Ag3Ni12Pd in P4/mmm
functional: PET-OMat-S (machine-learned potential)
bulk modulus: 173 GPa

C10H2F2O2S2 in C2/c
functional: SevenNet-0+D3(BJ) (machine-learned potential)
bulk modulus: 9 GPa

Ca6SO2Br6 in P-31m
functional: r2SCAN+D3(BJ)
bulk modulus: 27 GPa

CrPd2 in P21/m
functional: PET-OMat-S (machine-learned potential)
bulk modulus: 126 GPa

AsBr2ClSr3 in P4/mmm
functional: PBEsol
bulk modulus: 33 GPa

HgPb3Sn2Te6 in C2/m
functional: r2SCAN
bulk modulus: 43 GPa

AlAuSe2 in R-3m
functional: PBEsol
bulk modulus: 68 GPa

PbY2 in P4/nmm, on the lattice of Y2Sb
functional: r2SCAN
bulk modulus: 70 GPa

HfSc3Zn4 in P4/mmm
functional: MACE-MPA-0 (machine-learned potential)
bulk modulus: 70 GPa

CCl6SSr6 in P4/mmm
functional: PBEsol
bulk modulus: 39 GPa

LaSe2Tl in R-3m
functional: MACE-MPA-0 (machine-learned potential)
bulk modulus: 34 GPa

Ir7Ta in Fm-3m
functional: PET-MAD-S 1.6 (machine-learned potential)
bulk modulus: 281 GPa

ClCsNa2O in P4/mbm
functional: MACE-MPA-0 (machine-learned potential)
bulk modulus: 29 GPa

Cu12InSn2 in I4/m
functional: PET-OMAD-S (machine-learned potential)
bulk modulus: 119 GPa

GeN in Pnnm
functional: r2SCAN
bulk modulus: 80 GPa

Hf8NiRu3 in P4/mmm
functional: PET-OMat-S (machine-learned potential)
bulk modulus: 143 GPa